First-principles data

Within PBEsol, Si: the Si(001) surface with 1 B, 2 Cl and 2 H added, structure 90ea03 is found to have a total energy change from the initial state of -0.30 eV.